First-principles data

Crystal, Case, Method, Remark, Shortest distance from the molecule's O to the surface's Mo [Å], Maximum adsorption-induced P–O bond stretching in the molecule [%], sum of the Bader net atomic charges over the adsorbed molecule [e]
clean (110) facet of Mo, "octylphosphonic acid adsorbed, slab cell with a surface area of 1.54 nm²", r2SCAN+rVV10, crowded by its periodic images, 2.22, 5, -0.27